DFT results

- solid Ni(C13H14) (C13H14 has SMILES c1c[cH-]c(CCCc2ccc[cH-]2)c1), molecular crystal, space group P21/c, 4 formula units per primitive cell: rev-vdW-DF2 average length of the Ni–C bonds 2.167 Å, intermolecular d_min(C···H) 2.62 Å, closest approach of hydrogen atoms in different molecules 2.20 Å, closest approach of carbon atoms in different molecules 3.61 Å, intermolecular d_min(Ni···C) 4.14 Å